Calculated properties

tetragonal Sc4AsSe4 (No. 87); hybrid DFT (HSE06); calculated E_gap: 0.00 eV
orthorhombic Pd2Ni3Fe3 (No. 65); optPBE-vdW; calculated E_gap: 0.00 eV
(11-20) rhombohedral VTi2WC4 surface (No. 160), film thickness 6.0 Å; HSE12s; calculated E_gap: 0.00 eV
(1 1 0) zinc-blende beryllium oxide surface, film thickness 8.1 Å; DFT (LDA); calculated E_gap: 5.82 eV; vs experimental value: bulk BeO (adamantine): band gap = 10.5 eV (300 K)
monoclinic Cu2Ag4AsPSe8 (No. 5); DFT (LDA); calculated E_gap: 0.00 eV
(0 1 0) monoclinic PtLa6Se5 surface (No. 12), film thickness 6.4 Å; r2SCAN+SOC (remark: doubtful: the gap is so narrow that the bands may be crossed or inverted); calculated E_gap: 0.07 eV
(1 1 0) orthorhombic TlPS3 surface (No. 71), film thickness 20.5 Å; hybrid DFT (HSE06); calculated E_gap: 2.91 eV
(0 1 0) orthorhombic BiGaSr surface (No. 62), film thickness 9.7 Å; HISS+SOC; calculated E_gap: 0.20 eV
monoclinic Ti2HfMg3N6 (No. 12); DFT (LDA); calculated E_gap: 0.47 eV
Zn5Pd, (010)-oriented slab, ~12 Å thick, outermost Zn replaced by In; DFT-PBEsol; calculated E_gap: 0.00 eV
orthorhombic TlK2PO4 (No. 44); HISS; calculated E_gap: 5.61 eV
TaMgGe, (001)-oriented slab, about 14 Å thick, orientation given in the ordered crystal's axes, with cadmium in place of the outermost magnesium; DFT (r2SCAN); calculated E_gap: 0.00 eV
Sr3SeS2 (P-3m1); GW (G0W0 from r2SCAN); calculated E_gap: 3.76 eV
(0 1 0) monoclinic Sn4Au4Cu3Ag surface (No. 12), film thickness 6.5 Å; DFT (r2SCAN); calculated E_gap: 0.00 eV
Ca2NCl (P63/mmc), (11-20) surface, 5.4 Å film; HISS; calculated E_gap: 1.85 eV
Pt3S2Se2Te2 (Cm), (010) surface, 5.8 Å film; DFT (r2SCAN); calculated E_gap: 0.00 eV